Computed values

Q: What does RPBE on rescaled rev-vdW-DF2 geometries give for In in place of one Ni atom 2.1 Å below the Al/Ni-terminated NiAl(110) surface (remark: the same calculation in rev-vdW-DF2 missed its lab check on pure metals; metastable, as a structure with a displaced host atom lies over 1 eV lower)?
A: The substitution energy ΔE_sub (In source: InH3 gas minus 3/2 H2, Ni sink: bulk ferromagnetic Ni) is 0.97 eV and the energy of segregation from the corresponding site 4.2 Å deep to this site (negative if favorable) is -0.52 eV.

Q: What does optB88-vdW//rev-vdW-DF2 give for the decomposition of surface-bound CH2C(O)CHCO to surface-bound CHC(O)CHCO and hydrogen adatom on Ru(10-11) (remark: the same calculation in rev-vdW-DF2 missed its lab check)?
A: The reaction barrier measured from the adsorbed reactant is 0.93 eV.